{"compound": "HfZrO4", "space_group": "Pc", "system": "vacant oxygen site next to hafnium-site yttrium (Va_O–Y_Hf), polar orthorhombic phase, Hf and Zr in alternate (001) planes, charge 0, spin 1/2, on the O site with 2 Hf and 1 Zr at a mean 2.11 Å, about C1 symmetry, nucleus: Zr with 6 O at 2.03 to 2.22 Å, with the most spin", "method": "HSE06", "f-electron spin density integrated over the atomic PAW sphere [electrons]": 0.001}
{"compound": "InAl3P4", "space_group": "P-43m", "system": "aluminum-site strontium (Sr_Al), alloy with ordered site occupancies", "method": "DD-RSH-CAM", "remark": "this method missed its lab check", "E(+/0) - E_VBM [eV]": 0.15, "E_CBM - E(+/0) [eV]": 2.39, "E(0/-) - E_VBM [eV]": 0.77, "E_CBM - E(0/-) [eV]": 1.78}
{"compound": "hydroxylated monoclinic HfO2 (-111) facet with 2.3 terminal OH and 2.3 μ-OH groups per nm²", "system": "F atom (in ClF, which has no bond to the surface; bonded to Cl; accepting an H bond from O) of reacted ClF3 (split into ClF2 (on Hf) and F (on Hf)), coverage = 0.76/nm2", "method": "PBEsol ΔSCF on r2SCAN+rVV10 geometries", "remark": "not checked against measurements; other products may be lower; less sure, as electrons probably drifted into a level that the hole pulls down", "F 1s core-electron binding-energy shift relative to molecular ClF3 in the gas phase, F bound to Cl, mean over 3 atoms [eV]": -2.86}
{"compound": "cubic Sc2O3", "space_group": "Ia-3", "system": "interstitial N, with the pure elements as reservoirs", "method": "rev-vdW-DF2 with HSE06 band edges", "remark": "a lower state may be missing; not checked against measurements", "defect formation energy E^f for a mid-gap Fermi level [eV]": 3.93, "most stable charge state with the Fermi level at midgap [e]": -1}
{"compound": "an N vacancy near the interface of Si3N4 on the polar faces of Al0.25Ga0.75N", "system": "3.9 Å into the Al0.25Ga0.75N from interface 1, the metal face, (0001), of Al0.25Ga0.75N against Si3N4, at a site bonded to 4 Ga", "method": "HSE06", "remark": "one site in one model", "total spin magnetization in charge state +1 [μ_B]": 0.00, "shortest Ga–Ga internuclear distance across the vacancy with defect charge q = +1 [Å]": 3.00}
{"compound": "bare Ir(111)", "system": "ordered monolayer of the thiol C6HF5S (R-SH → RS* + ½ H2, R = pentafluorophenyl), 2.62 molecules per nm², 1 per cell", "method": "optB88-vdW on rev-vdW-DF2 geometries", "remark": "not checked against measurements; a thicker slab probably binds a little more strongly; a ring has leant over, and binds through its carbons", "average reaction energy per adsorbate (uncoated surface and gas as reference, negative = favourable) [eV]": -2.02}
{"compound": "gas-phase dissociation GeF(hmds) → Ge(hmds) + F", "system": "hmds: bis(trimethylsilyl)amido", "method": "r2SCAN-D4//ωB97X-D3(BJ)", "remark": "not checked against measurements", "bond dissociation energy D_0 [eV]": 5.54}
{"compound": "Nd-doped polar orthorhombic ZrO2 (Pca2₁) with Nd on 6.25% of cation sites and charge-compensating vacancies on 1.56% of O sites", "system": "(001) film, 0% biaxial strain, Zr30Nd2O63 SQS cell, homogeneous polarization switching via Pbcm with O crossing the cation planes", "method": "HSE06 on r2SCAN+rVV10 geometries", "remark": "4f levels left out", "calculated energy gap (at the transition state) [eV]": 4.78}
{"compound": "amorphous mixed oxide of indium, gallium and zinc in the atomic proportions 3:2:1", "system": "O atom (bonded to 2 Ga and 1 Zn; 3.86 Å from the defect) at interstitial H (charge -1; as H on metal; nearest metals Zn at 1.7 Å, Zn at 1.8 Å, Ga at 3.1 Å, Zn at 3.1 Å and Ga at 3.2 Å)", "method": "LAK on r2SCAN geometries", "remark": "such values missed their lab check; a learned potential made the glass; usually not the lowest form at this charge", "¹⁷O QCC (C_Q) [MHz]": 4.68}
{"compound": "gaseous Ti(NHMe)(OMe)3", "system": "name: trimethoxo(methylamido)titanium", "method": "G0W0@ωB97X-D3(BJ)//ωB97X-D3(BJ)", "remark": "not checked against measurements", "ionisation energy of occupied level 19, counted from the highest, degenerate levels grouped [eV]": 29.9}
{"compound": "wurtzite AlN", "space_group": "P63mc", "system": "Cr on Al's site, charge -1, 4 unpaired electrons, no free-carrier scattering, 1e20 defects/cm³", "method": "r2SCAN + T-matrix and Boltzmann transport", "remark": "this method missed its lab check on dopants that give free carriers; the defect's scattering is probably a little low; leaves out scattering by the defect's spin or reorientation", "mean phonon-defect scattering rate τ⁻¹ at a frequency of 2 THz [ns⁻¹]": 2.4, "mean phonon-defect scattering rate τ⁻¹ at a frequency of 3 THz [ns⁻¹]": 120, "mean phonon-defect scattering rate τ⁻¹ at a frequency of 4 THz [ns⁻¹]": 110, "mean phonon-defect scattering rate τ⁻¹ at a frequency of 6 THz [ns⁻¹]": 98, "mean phonon-defect scattering rate τ⁻¹ at a frequency of 8 THz [ns⁻¹]": 92, "mean phonon-defect scattering rate τ⁻¹ at a frequency of 12 THz [ns⁻¹]": 110}
{"compound": "BPSG dielectric containing three boron and two phosphorus atoms per 14 silicon atoms (represented by Si28B6P4O75)", "system": "reaction P=O + HCl → P(Cl)-OH of one molecule with one P=O bond, one reacting P=O bond (1.45 Å, chosen for a low TS), attacked P center bonded to 4 O in all, the bond's O to 1 P", "method": "transition-state theory on r2SCAN+rVV10", "remark": "not checked against measurements; the glass is a bond-switching model; may be several orders of magnitude too high; the highest of 2 saddles; no tunnelling or back reaction", "log10(k/s⁻¹) at 25 °C, with the molecule already next to the bond": -6.2, "common logarithm of the rate per bond in s⁻¹ at sorption equilibrium with 1 bar of gas at 25 °C": -6.2}
{"compound": "rock salt GaN with Ca on 4.17% of the cation sites and Ge on 4.17% of the cation sites", "system": "stress-free, one quasi-random Ga44Ca2Ge2N48 cell", "method": "r2SCAN+rVV10", "remark": "this method missed its lab check", "relative energy (wurtzite phase = 0) [meV per formula unit]": 811.4}
{"compound": "rhombohedral BaTiO3", "space_group": "R3m", "system": "barium-site zinc (Zn_Ba), best-case growth conditions for incorporation, μ_Zn = -2.18 eV and μ_Ba = -5.79 eV with the elemental standard states as zero", "method": "r2SCAN with HSE06 band edges", "remark": "not checked against measurements", "charge-state +4 formation energy (EF at the VB maximum) [eV]": -0.99, "charge-state +3 formation energy (EF at the VB maximum) [eV]": -0.34, "charge-state +2 formation energy (EF at the VB maximum) [eV]": 0.27, "charge-state 0 formation energy (EF at the VB maximum) [eV]": 1.88, "defect formation energy E^f for a mid-gap Fermi level [eV]": 1.88}
{"compound": "an antiparallel bilayer of Bi2SeTe2 in AbCaB CbAcB stacking", "system": "sites lettered from the bottom, anions in capitals", "method": "r2SCAN+rVV10", "interlayer spacing d (between the facing atomic planes) [Å]": 3.180, "frequency of the shearing vibration between rigid layers [cm-1]": 10.0, "rigid-layer breathing mode frequency [cm-1]": 17.2}
{"compound": "α-cristobalite SiO2(101) with 4.9 single silanols per nm²", "system": "reaction O-VO(OiPr)2* → O-VHO(OiPr)* + Me2C=O (β-hydride elimination; following O-H* + VO(OiPr)3 → O-VO(OiPr)2* + iPrOH; the grafted V is bonded to one O of the surface), 1.63 nm² cell", "method": "transition-state theory on HSE06-D3(BJ)//r2SCAN+rVV10", "remark": "not checked against measurements; the products lie above the transition state", "log10 of the rate coefficient for crossing the barrier, in s⁻¹, at 100 °C": -12.6, "log10 of the rate coefficient for crossing the barrier, in s⁻¹, at 200 °C": -7.2, "log10 of the rate coefficient for crossing the barrier, in s⁻¹, at 300 °C": -3.6, "log10 of the rate coefficient for crossing the barrier, in s⁻¹, at 400 °C": -1.1}
{"compound": "Ge-I", "system": "fluorine interstitial defect next to a substitutional tin impurity (F_i–Sn_Ge), at the measured lattice, charge +1, C1 but nearly Cs symmetry, local vibrational mode: the highest of 2, an asymmetric Ge-F-Sn stretch", "method": "HSE06", "harmonic frequency calculated in the 64-atom host supercell with one k-point [cm-1]": 536}
{"compound": "InGaZnO4", "space_group": "P2/m", "system": "gallium-site silicon next to zinc-site lithium (Si_Ga–Li_Zn), cation-ordered cell, M = 1 μB at charge +1, M = 0 μB at charge 0", "method": "DD-r2SCAN", "remark": "from an extrapolated curve; such barriers missed their lab check, and real ones can be far lower", "Marcus-theory energy barrier to electron capture, initial charge +1 [eV]": 0.38, "height of the crossing point above the initial-state minimum in the configuration coordinate diagram, hole capture at q = 0 [eV]": 0.03, "ΔEb for h⁺ capture (Marcus), initial charge state 0 [eV]": 0.03}
{"compound": "five-coordinate site of ScF3(100)", "system": "ligand transfer F* + HCOOH → HCOO* + HF, which hands HCOO to a top Sc atom (originally bonded to 5 F), 1.62 nm^2 surface supercell", "method": "ωB97M-V//r2SCAN+rVV10", "remark": "r2SCAN+rVV10 missed its lab check on barriers; a lower path may exist; the product has a lower form", "overall energy barrier, desorption included (largest energy rise from any state to any later state) [eV]": 1.72}
{"compound": "bare (0001)-oriented Co", "system": "band of the bend of CH bonded to two C and two Co (the lower in wavenumber of 2 such; one mode per cell) at the reacting site after the step aniline → NHPh* + H* (aniline dissociates at a bond to H), supercell cross-section 0.8 nm²", "method": "rev-vdW-DF2", "remark": "such values missed their lab check in r2SCAN+rVV10; the product may have lower forms", "band position (harmonic approximation) [cm-1]": 824}
{"compound": "Au(111) (clean surface)", "system": "ordered monolayer of the phosphonic acid C6H7O3P (R-PO(OH)2 → RPO3* + H2, R = phenyl), molecules packed at 3.43 per nm², 1 to a cell", "method": "rev-vdW-DF2", "remark": "this kind of calculation missed its lab check; such tilts were far too large; without the herringbone reconstruction", "θ_tilt of the chains (vs surface normal) [°]": 2}
{"compound": "the reaction HfF2* + H* → HfF* + HF* on Hf/N-terminated HfN(100)", "method": "harmonic transition-state theory on RPBE//rev-vdW-DF2", "remark": "freeing the products takes more than this barrier; the path's real top is probably higher; only an estimate, as no saddle converged; a reactant or product has no intact minimum", "200 °C forward rate constant per site at unit coverages, log10(k/s⁻¹)": -19.9, "300 °C forward rate constant per site at unit coverages, log10(k/s⁻¹)": -14.2, "400 °C forward rate constant per site at unit coverages, log10(k/s⁻¹)": -10.2}
{"compound": "amorphous-phase Ta3N5", "system": "reaction Ta-N + H2 → Ta-H + H-N of one molecule with one Ta-N bond, at one 2.2 Å bond picked for a low transition state, with the attacked Ta bonded to 6 N, and the leaving N to 4 Ta at angles of 96°, 98° and 160° to the bond, at the transition state", "method": "r2SCAN+rVV10", "remark": "a learned potential made the glass; the attacked bond doesn't fully break", "partial-Hessian imaginary frequency (remaining host atoms fixed) [cm-1]": 950, "d(Ta–N) between the attacked and leaving atoms [Å]": 2.33, "Ta–H attack distance (target atom to the attacking atom of the molecule) [Å]": 2.10, "distance between the molecule's attacking and transferred hydrogen atoms [Å]": 0.94, "distance of the transferred hydrogen atom from the leaving nitrogen atom [Å]": 1.42}
{"compound": "interstitial-type H defect near the interface of an orthorhombic HfO2(100) layer on non-crystalline SiO2", "system": "1.5 Å into the amorphous SiO2 from interface 2, bonded to 1 O at charge +1, bonded to 1 Hf + 1 Si at charge -1, Fermi level at the VBM of orthorhombic HfO2, against H2 molecules", "method": "r²SCAN", "remark": "one site in one model; the H stays a proton, with its electrons on the stack's own atoms; not checked against measurements", "formation energy for a defect charge of 0 [eV]": 1.89}
{"compound": "Pca2₁ ZrO2 with Sr on 3.12% and Ta on 6.25% of the cation sites", "system": "zero pressure, single Zr29Ta2SrO64 SQS realization, uniform (no nucleation or domain walls) switching via Pbcm with through-plane O displacement past the cations", "method": "r²SCAN", "remark": "the same calculation in r2SCAN+rVV10 missed its lab check; real films switch at far lower fields", "forward-switching intrinsic Ec, from the steepest gradient of the energy–polarization path [MV/cm]": 15.1, "intrinsic coercive field for backward switching, from the steepest slope of the energy path [MV/cm]": 15.7}
{"compound": "(111)-stacked superlattice of perovskite-structured SrZrO3 and BaZrO3", "system": "layers alternately 2 and 2 cation planes thick, unstressed cell, SG P-1", "method": "r2SCAN+rVV10", "remark": "not checked against measurements", "normalised weight w_O at the valence band edge": 0.97, "fraction of Zr character at the bottom of the conduction band": 0.86, "fraction of O character at the bottom of the conduction band": 0.06, "fraction of Sr character at the bottom of the conduction band": 0.05}
{"compound": "Si dangling bond (backed by two Si and one O) with added O near the interface of HfO2/SiO2 on Si(001)", "system": "in the silicon layer, 0.5 Å away from interface 4 with SiO2, bottom (001) face", "method": "TASK", "remark": "one site in one model; shallow levels aren't counted; a lower structure may be missing; the passivant also bonds to other atoms; includes a wider rearrangement of the stack", "most stable charge state over the full Si bandgap [e]": -1}
{"compound": "amorphous mixed oxide of indium, gallium and zinc in the atomic proportions 1:1:4", "system": "O atom (bonded to 1 In and 3 Zn at 1.96 to 2.18 Å), quenched sample no. 5, free of defects", "method": "LAK on r2SCAN geometries", "remark": "such values missed their lab check; a learned potential made the glass", "¹⁷O QCC (C_Q) [MHz]": -1.23}
{"compound": "otherwise H-covered diamond(001)-2×1", "system": "reaction C2H2(g) → C2H2* (addition to dangling bonds; one C atom bonds to the bare site) at a bare C atom, a neighbouring C bears H, 1.01 nm² cell", "method": "r2SCAN+rVV10", "C–C distance for the bond formed in the reaction, in the product [Å]": 1.51}
{"compound": "In-Zn-O in the amorphous phase (In:Zn at. ratio 1:2)", "system": "O atom (bonded to 2 In and 2 Zn; to 2 In and 3 Zn without the defect; 2.66 Å from the defect) at an O vacancy holding one H (charge +1; as H on metal; the missing O was bonded to 1 In and 3 Zn; nearest metals Zn at 1.7 Å, Zn at 2.0 Å, Zn at 2.3 Å, In at 2.8 Å and In at 3.1 Å)", "method": "r²SCAN", "remark": "such values missed their lab check; a learned potential made the glass; includes a lasting rearrangement of the glass", "¹⁷O QCC (C_Q) [MHz]": 2.92, "EFG asymmetry parameter η": 0.50}
{"compound": "pristine (100) face of TiN", "system": "ordered monolayer of the carboxylic acid C13H23F3O2 (R-COOH → RCOO* + ½ H2, R = 12,12,12-trifluorododecyl), molecules packed at 3.74 per nm², 1 to a cell", "method": "rev-vdW-DF2", "remark": "not checked against measurements", "average reaction energy per adsorbate (uncoated surface and gas as reference, negative = favourable) [eV]": -3.17, "area-normalised energy of reaction between the uncoated substrate and the vapour (negative when exothermic) [eV/nm²]": -11.9, "work function of the bare surface [eV]": 3.20}
{"compound": "dissociation of adsorbed Ta(CH3)2(NH) to adsorbed Ta(CH3)2 and NH on N-terminated ε-TaN(10-11)", "method": "harmonic transition-state theory on rev-vdW-DF2", "remark": "this method missed its lab check on barriers; the saddle has no imaginary mode on a rigid slab", "log10 kf(200 °C) in s⁻¹": 1.9, "log10 kf(300 °C) in s⁻¹": 3.8, "log10 kf(400 °C) in s⁻¹": 5.1, "log10 of the reverse rate constant in s⁻¹ at 300 °C, per site at unit coverages": 8.0}